compound, space group, system, expt., functional, remark, surface energy [J/m2]
B-type Y2O3(001) surface, -, t_film = 5.6 Å, "Y2O3 (monoclinic, C2/m): mean surface energy = 2.78 J/m² (surface enthalpy)", SevenNet-0 (machine-learned potential), -, 1.53
ZrIrP(100) surface, "Pnma, No. 62", t_film = 6.5 Å, -, GAM, doubtful: it includes the strain energy of another functional's geometry, 2.42
KNa2P(010) surface, "Pmmn, No. 59", t_film = 16.0 Å, -, vdW-DF3-opt2, doubtful: it includes the strain energy of another functional's geometry, 0.36
TiPo(11-20) surface, "P6_3/mmc, No. 194", t_film = 9.3 Å, -, r2SCAN+D3(BJ)+SOC, doubtful: it includes the strain energy of another functional's geometry, 0.85
Mo2IrNiGe2(001) surface, "P-4m2, No. 115", t_film = 18.9 Å, -, r²SCAN, -, 1.41
La4Ag2O(100) surface, "I4/mmm, No. 139", t_film = 12.4 Å, -, GGA-PBEsol, -, 0.90
Fe3Sn(10-10) surface, "P6_3/mmc, No. 194", t_film = 4.6 Å, -, MACE-MPA-0 (machine-learned potential), -, 1.04
ZrInAl2(100) surface, "I-4m2, No. 119", t_film = 4.0 Å, -, r²SCAN, -, 1.53
CaZn(110) surface, "Pm-3m, No. 221", t_film = 15.3 Å, -, r²SCAN, -, 0.72
MgPt2Al, I4/mmm, "(100) surface, 6.1 Å film", -, vdW-DF-cx, doubtful: it includes the strain energy of another functional's geometry, 1.81
Sc5Al3(110) surface, "P4/mmm, No. 123", t_film = 4.4 Å, -, GGA-PBEsol, -, 1.39
ordered Mg0.5Cd0.5S0.5Se0.5(110) surface, "Pmn2_1, No. 31", t_film = 10.8 Å, -, DFT-LDA, doubtful: it includes the strain energy of another functional's geometry, 0.48
K4CdBi2(11-20) surface, "R-3m, No. 166", t_film = 9.1 Å, -, r2SCAN+SOC, doubtful: it includes the strain energy of another functional's geometry, 0.26
CsGaH4(100) surface, "Pnma, No. 62", t_film = 14.8 Å, -, GGA-PBEsol, "doubtful: the cells may differ in a second way, such as a distortion that only some of them made, so their differences needn't come from the stated change", 0.14
La3AuGa3Ge2, P-62m, "(10-10) surface, 18.9 Å film", -, HISS, doubtful: it includes the strain energy of another functional's geometry, 0.80
GeSiC(110) surface, "I4_1md, No. 109", t_film = 7.1 Å, -, rev-vdW-DF2, doubtful: it includes the strain energy of another functional's geometry, 1.34
Nb5S2(110) surface, "I4/mmm, No. 139", t_film = 4.7 Å, -, GGA-PBEsol, -, 1.73
W5Mo(110) surface, "C2/m, No. 12", t_film = 12.0 Å, -, PET-OMat-S (machine-learned potential), -, 3.52
Zr6AlAs2(10-10) surface, "P-62m, No. 189", t_film = 6.3 Å, -, r²SCAN, -, 1.72
ordered In0.2Ga0.2Al0.6Sb(010) surface, "Imm2, No. 44", t_film = 8.8 Å, -, r²SCAN, -, 0.58
NaMnCl3(10-11) surface, "R-3, No. 148", t_film = 5.4 Å, -, HSE, -, 0.22
Ta3Mo3C4(110) surface, "P4mm, No. 99", t_film = 6.6 Å, -, r2SCAN+SOC, doubtful: it includes the strain energy of another functional's geometry, 1.84
UAsTe(100) surface, "P4/nmm, No. 129", t_film = 6.1 Å, -, PBEsol+SOC, -, 1.13
SrAu2SnS4(100) surface, "I222, No. 23", t_film = 12.9 Å, -, GGA-PBEsol, -, 0.46